1. Fe2WCSn (space group P4/mmm): WC (remark: doubtful: it includes the strain energy of another functional's geometry) enthalpy of formation 0.12 eV per atom
2. Y4IrTe3 (space group Cmmm), Imma order: r²SCAN enthalpy of formation -1.43 eV per atom
3. K2MnBr4 (space group I4/mmm): r²SCAN+rVV10 (remark: not the ground state) enthalpy of formation -1.82 eV per atom
4. RuAl2 (space group Pnma): PET-OMat-S (machine-learned potential) enthalpy of formation -0.61 eV per atom
5. HgGeBi2 (space group I-42d): PBEsol enthalpy of formation 0.20 eV per atom
6. BaHfSe3 (space group Amm2): PET-MAD-S 1.6 (machine-learned potential) enthalpy of formation -1.86 eV per atom
7. Co6NiTa2V2 (space group P3m1): r²SCAN+rVV10 enthalpy of formation 0.03 eV per atom
8. CdHg4Te5 (space group I-4): LDA (remark: doubtful: it includes the strain energy of another functional's geometry) enthalpy of formation -0.14 eV per atom
9. SrZnTi2N4 (space group P4mm): RPA@r²SCAN enthalpy of formation -0.98 eV per atom
10. Ti3Mo5 (space group Imm2): PET-OMAD-S (machine-learned potential) enthalpy of formation -0.11 eV per atom
11. WV2S2Se4 (space group Cm): r²SCAN+D3(BJ) enthalpy of formation -0.83 eV per atom
12. TiNb6Ga (space group Amm2): SCAN (remark: doubtful: it includes the strain energy of another functional's geometry) enthalpy of formation -0.12 eV per atom
13. Au2CuSbS4 (space group I-42m): rMS-RPBEl (remark: doubtful: it includes the strain energy of another functional's geometry) enthalpy of formation 0.14 eV per atom
14. CoCu2 (space group I4/mmm): MACE-MPA-0 (machine-learned potential) enthalpy of formation 0.13 eV per atom
15. ordered MoS0.25Se1.5Te0.25 (space group Cm): r²SCAN+D3(BJ) enthalpy of formation -0.72 eV per atom
16. CuGaCl3Br (space group P1): PBEsol+D3(BJ) (remark: doubtful: it includes the strain energy of another functional's geometry) enthalpy of formation -0.94 eV per atom
17. Zn4HfGeO8 (space group C2/m): HSE06 (remark: doubtful: it includes the strain energy of another functional's geometry) enthalpy of formation -2.01 eV per atom
18. Co2RhNi2Al5 (space group Amm2): PBEsol enthalpy of formation -0.72 eV per atom
19. Ca4NiPd3Zn2 (space group C2): PBEsol enthalpy of formation -0.55 eV per atom
20. GaAlBAs2P (space group P1), P1 order with 56% unlike pairs: r²SCAN enthalpy of formation -0.26 eV per atom
21. PdNi8CuSn2 (space group P3m1): mBEEF (remark: doubtful: it includes the strain energy of another functional's geometry) enthalpy of formation -0.01 eV per atom
22. FrTlMnF5 (space group Pmmm): HSE06 enthalpy of formation -2.59 eV per atom
23. copper aluminum oxide (space group I-42d): LDA enthalpy of formation -2.25 eV per atom
24. ordered ZnVSe1.5S1.5 (space group Pm): PBEsol (remark: doubtful: it relaxed to a cell whose proportions differ from the given one's by over 8%) enthalpy of formation -0.65 eV per atom